TaF⁻ formation by electron attachment to gas-phase TaF2 with loss of a neutral fluorine atom by ωB97M-V//ωB97X-D3(BJ) (remark: not checked against measurements; a ground state's spin is unsure) → thermochemical threshold energy at 0 K 5.83 eV
Sc-doped polar orthorhombic (Pca2_1) HfO2 with Sc on 6.25% of cation sites, compensating vacancies on 1.56% and uncompensated vacancies on 3.12% of the O sites, stress-free, single Hf30Sc2O61 special quasirandom structure, collective polarization reversal through the nonpolar tetragonal intermediate by DFT-r2SCAN (remark: the same calculation in r2SCAN+rVV10 missed its lab check; real films switch at far lower fields) → intrinsic coercive field from the path's steepest slope (forward) 16.2 MV/cm, intrinsic coercive field from the path's steepest slope (backward) 12.7 MV/cm
gaseous SeMe(CF3), name: methyl(trifluoromethyl)selenium by CCSD(T)//ωB97X-D3(BJ) → vertical ionization energy 9.52 eV
hexagonal GaN, As_{Ga} defect, charge state 0, defect concentration 1×10²⁰ cm⁻³, T = 300 K, within the RTA by r2SCAN + T-matrix and Boltzmann transport (remark: this method missed its lab check) → phonon frequency (below which 50% of the heat is carried) 2.0 THz, phonon mean free path (below which 50% of the heat is carried) 830 nm
gaseous Si2H5(NiPr2), name: (diisopropylamino)disilane by ωB97X-D3(BJ) → shortest C-H bond length 1.100 Å, longest C-H bond length 1.106 Å, C-C bond length 1.533 Å, C-N bond length 1.468 Å, Si-N bond length 1.719 Å, shortest Si-H bond length 1.487 Å
In-Ga-Zn oxide (amorphous, 3:1:1 metal atomic ratio), O atom (bonded to 3 In and 1 Zn at 2.10 to 2.24 Å), melt-quench model no. 3, without defects by HSE06 on r2SCAN geometries (remark: such values missed their lab check; a learned potential made the glass) → quadrupole coupling C_Q of ¹⁷O 3.07 MHz
CH3CHCH adsorbate on the Al/Ir-terminated IrAl(110) facet by r2SCAN+rVV10//rev-vdW-DF2 (remark: the same calculation in rev-vdW-DF2 missed its lab check) → formation energy (against CH4(g) and H2(g)) 2.28 eV
rock salt ZnO with uncompensated vacancies on 4.17% of the O sites, no applied stress or strain, modeled with a Zn48O46 cell by r2SCAN+rVV10 → mean Bader charge of Zn 1.28 e, mean Bader charge of O -1.33 e
antipolar Pbca HfO2 (011) slab in vacuum (8 cation layers), H2O adsorbed on both surfaces at 3 per 72 Å² each, indexed to lattice parameters 10.0, 5.2 and 5.0 Å by r2SCAN+rVV10 (remark: the same calculation in HSE06 missed its lab check; sensitive to the arrangement of H; the k-mesh can miss a band edge) → ionisation energy (from the bulk band edge, mean of both faces) 6.89 eV
low-density amorphous structure of InGaZnO4 at 5.53 grams per cubic centimetre, O atom (bonded to 1 In and 3 Zn; 2.75 Å from the defect) at interstitial H (charge -1; as H on metal; nearest metals Zn at 1.6 Å, Zn at 1.7 Å, Zn at 2.9 Å, Zn at 3.1 Å and In at 3.3 Å) by DFT-r2SCAN (remark: not checked against measurements; a learned potential made the glass; usually not the lowest form at this charge; without the cell's charged background, about 0.2 eV higher per unit of positive charge; with the core hole its sign may differ) → initial-state O 1s binding-energy shift (relative to its element's mean in the defect-free film) 0.24 eV, initial-state O 1s binding-energy shift (relative to the same atom without the defect) -0.12 eV
H abstraction from adsorbed SiH3OC(CH3)(CHC(CH3)(O)), giving SiH2OC(CH3)(CHC(CH3)(O))* + H*, on Ni(111) by r2SCAN+rVV10//rev-vdW-DF2 (remark: the same calculation in rev-vdW-DF2 missed its lab check; it probably has a faster way to split; no saddle was found on the path; further bonds break past the saddle) → energy of the proposed path's top relative to the gas-phase reactant -0.98 eV
tetragonal ZrO2:Ca,Mo (P42/nmc, 3.12% Ca and 3.12% Mo relative to all cations), no applied stress, one SQS realization with cell contents Zr30CaMoO64 by DFT (LDA) (remark: not checked against measurements) → mean optical permittivity 5.62
peroxide-type STH defect (q = +2) in a-InGaZnO (In/Ga/Zn = 1/4/1), on atoms within a few Å of an O site at the top of the valence band, originally bonded to Ga at 1.86 Å, Zn at 2.01 Å, Zn at 2.03 Å, Zn at 2.19 Å, Fermi level at the conduction band minimum, against the perfect film by DD-PBE0 (remark: a learned potential made the glass; not checked against measurements, and a related check on crystals missed; one site in one model) → formation energy (charge +2) 5.06 eV
Al/o-ZrO2/Al stack in short circuit ((001)-oriented Pca2_1 film, (111)-oriented metal), 8 cation layers thick, fcc Al strained to match the film, abrupt interfaces, single domain, polarization referenced to cubic fluorite by r2SCAN+rVV10 (remark: this method missed its lab check; the electrode is strained by up to 6.5%; includes any change in the interface's bonding) → change in the electron barrier on polarization switching (pointing away from the electrode minus toward it) -0.07 eV, change in the electron barrier on polarization switching (pointing away from the electrode minus toward it, scaled to a thick film) -0.07 eV, effective screening length -0.005 Å
Si2H6* decomposition to SiH3SiH2* and H* on the (0001) face of ruthenium carrying 1.9 acetylacetonate groups per square nanometer, 1.59 nm² cell, acac: acetylacetonate by harmonic transition-state theory on rev-vdW-DF2 (remark: this method missed its lab check on clean surfaces' barriers; an adsorbate has partly split; it may split as it lands) → log10 of the forward rate constant in s⁻¹ (200 °C) 13.0, log10 of the forward rate constant in s⁻¹ (300 °C) 13.1, log10 of the forward rate constant in s⁻¹ (400 °C) 13.1
single-layer Ga2Se3 with an α-In2Se3-type structure, at -4% biaxial strain, in a form that is polar, but stacked as AbBaC, on the polar form's lattice by DFT-PBEsol (remark: not checked against measurements; the gap closes away from the polar form, so it's sensitive to the k-mesh) → energy relative to the polar form 22.35 meV per 5-atom cell
wurtzite AlN(0001) film sandwiched between Co-terminated CoSi2(001) electrodes under short-circuit conditions, CaF₂-structure CoSi2 strained onto a film of 8 cation planes, atomically abrupt contacts, single-domain state by LDA on r2SCAN+rVV10 geometries (remark: the same calculation in r2SCAN+rVV10 missed its lab check; an electrode reconstructed; includes any change in the interface's bonding) → change in the electron barrier on polarization switching (pointing away from the electrode minus toward it) 1.29 eV
2×1-reconstructed Ge(100) with both atoms of each dimer terminated by one H apiece, reaction Ge-H* + PH3 → Ge-PH2* + H2, simulation cell cross-section 1.28 nm² by r2SCAN+rVV10 (remark: this method missed its lab check on barriers) → activation barrier (from the adsorbed state) 2.11 eV, transition-state energy (relative to the separated reactants) 1.88 eV
Ru(C4H6)⁺ + C6H6 + 2e⁻ channel in electron ionization of gas-phase Ru(C6H6)(C4H6), ligand: butadiene by r2SCAN-D4//ωB97X-D3(BJ) (remark: not checked against measurements) → thermochemical threshold energy at 0 K 9.40 eV
gas-phase dissociation AsCl2(NHMe)⁻ → AsCl2⁻ + NHMe by ωB97M-V//ωB97X-D3(BJ) (remark: not checked against measurements; a ground state's spin is unsure) → dissociation energy at 0 K 2.42 eV
gaseous Sn(dmamp)2, name: bis(1-dimethylamino-2-methyl-2-propoxo)tin by ωB97M-V without VV10//ωB97X-D3(BJ) (remark: not checked against measurements) → mean static electronic polarizability 31.8 Å³
aqueous [Ru(NH3)(H2O)5]³⁺, octahedral, doublet by B3LYP-D4/C-PCM with no outer waters → O-H bond length of the most positive H 0.975 Å, zero-point energy 444.2 kJ/mol, coordination number of Ru 6
α-quartz SiO2, S_{O}-As_{Si} pair, charge -1, atom: S with 1 Si at 2.08 Å and 1 As at 2.28 Å, part of the defect by HSE06 ΔSCF on r2SCAN geometries (remark: such values missed their lab check, which had only other elements) → core-level S 2p binding-energy shift (relative to S on O's site at charge 0) -1.50 eV
gas-phase reaction BMe2Br → BMe2 + Br by a collision-limit estimate on ωB97M(2)//PBE0-D3(BJ) (remark: not checked against measurements) → log10 of an upper bound on the high-pressure rate constant in s⁻¹ (200 °C) -32.4, log10 of an upper bound on the high-pressure rate constant in s⁻¹ (300 °C) -23.8, log10 of an upper bound on the high-pressure rate constant in s⁻¹ (400 °C) -17.7
loss of one Cl atom from adsorbed MoCl4 to the Mo(110) surface, leaving MoCl3* and Cl*, at a chlorine precoverage of 8.0 atoms per nm², cell cross-section 1.12 nm^2 by RPBE//rev-vdW-DF2 (remark: the layer rearranges into a higher form than its reference, and a lower one may exist; an adsorbed state may be short-lived; the barrier may be far too high, as the path may not begin at the reactant's lowest pose; the reactant is unbound in this method, so this means little) → activation barrier from the adsorbed reactant 0.35 eV
gas-phase dissociative electron attachment e⁻ + Mo(EtCp)(CO)(NO) → Mo(EtCp)(CO)⁻ + NO by ωB97M-V//ωB97X-D3(BJ) (remark: not checked against measurements; a ground state's spin is unsure) → thermochemical threshold energy at 0 K 2.35 eV
Hf2CoP (P21/m), r2SCAN structure, axes b < a < c by r2SCAN + Boltzmann transport with a constant relaxation time (remark: this method missed its lab check on Hall coefficients for a constant mean free path) → ordinary weak-field Hall coefficient at 295 K (negative if electron-like) (averaged over directions) 0.070 ×10⁻¹⁰ m³/C
Cu2O (Pn-3m), Cr_{Cu} defect by r2SCAN with HSE06 band edges (remark: this method missed its lab check on levels) → zero phonon line (electron capture at charge +1) 1.02 eV, relaxation energy (electron capture at charge +1) 0.07 eV, emission width at 300 K (electron capture at charge +1) 0.14 eV
gaseous W(C2H4)(CO)5, name: pentacarbonyl(ethylene)tungsten by ωB97M-V//ωB97X-D3(BJ) → change in the cation's energy on relaxing from the neutral's geometry -0.20 eV
InRuSc2 (P4/mmm), geometry optimized at the r²SCAN level by DFT-r2SCAN → product ρλ of resistivity and mean free path (constant mean free path, along a) 23.4 ×10⁻¹⁶ Ω m², product ρλ of resistivity and mean free path (constant mean free path, along c) 12.4 ×10⁻¹⁶ Ω m², product ρλ of resistivity and mean free path (constant mean free path, from the conductivity's mean over directions) 18.1 ×10⁻¹⁶ Ω m²
Si3N4 on the polar faces of Al0.25Ga0.75N, N atom (bonded to 3 Si at 1.69 to 1.83 Å; 2.6 Å from the defect's centre; 5.1 Å into the amorphous Si3N4 from the interface at the metal face (0001) of Al0.25Ga0.75N) at an N dangling bond (backed by two Si) (charge 0; spin moment 1 μB; 3.3 Å into the amorphous Si3N4 from the interface at the metal face (0001) of Al0.25Ga0.75N) in a stack by DFT-HSE06 (remark: one small model of the interface) → intrinsic-atomic-orbital (IAO) charge of N (ground state) -1.08 e
one Co atom on free-standing graphene with a divacancy rebuilt as three pentagons and three heptagons, where it lands, in a periodic sheet of 70 atoms by r2SCAN+rVV10 → work function (on the atom's side) 4.19 eV